DFT results

[transition-state theory on rev-vdW-DF2//r2SCAN+rVV10] OH-terminated SiO2(101) (α-cristobalite, single silanols, 4.9 OH nm⁻²), etch step (*O)3Si(SH) + HF(g) + H2O(g) → (*O)3SiF + H2O(g) + H2S(g) (HF replacing SH, with H2O as the proton's relay), supercell cross-section 1.63 nm² (remark: r2SCAN+rVV10 missed its lab check on barriers): decadic logarithm of the barrier-crossing rate constant in s⁻¹ from the adsorbed state at 25 °C = -8.3, decadic logarithm of the barrier-crossing rate constant in s⁻¹ from the adsorbed state at 250 °C = 0.3, decadic logarithm of the barrier-crossing rate constant in s⁻¹ from the adsorbed state at 600 °C = 4.8